DFT results

| Compound | Space group | Functional | Wavenumber shift per unit pressure of the highest-lying mode [cm-1/GPa] | Mode Grüneisen parameter of the highest-frequency phonon | Minimum Grüneisen coefficient of vibrational modes with wavenumbers of at least 50 cm-1 | Bulk modulus [GPa] | expt. |
|---|---|---|---|---|---|---|---|
| Cs₂NaFeF₆ | Fm-3m, cubic | r2SCAN+U | 7.0 | 0.61 | 0.35 | 42 | - |
| Sr3Ta4O12F2 | R-3m | DFT (r2SCAN) | 6.2 | 1.02 | -0.29 | 145 | - |
| hexagonal WSi2 | P6222 | DFT (r2SCAN) | 2.7 | 1.53 | 0.6 | 237 | WSi2 (I4/mmm): bulk modulus = 222 GPa |
| Sr₃SiO | Imma, orthorhombic | r2SCAN+rVV10 | 11.1 | 1.62 | 0.2 | 53 | - |
| Co₃(C₂O₄)(SeO₃)₂ | C2/m, monoclinic | r2SCAN+U | 4.2 | 0.17 | -1.8 | 67 | - |
| ScFe₆Ge₄ | R-3m, rhombohedral | DFT (r2SCAN) | 3.7 | 1.58 | 0.8 | 139 | - |
| ScCo₃C | Pm-3m, cubic | DFT (r2SCAN) | 6.0 | 1.74 | -0.1 | 180 | - |
| ε-indium monoselenide | P-6m2, hexagonal | r2SCAN+rVV10 | 4.8 | 0.53 | 0.32 | 25 | InSe (γ, R3m): bulk modulus = 24 GPa (single crystal, single-crystal XRD) |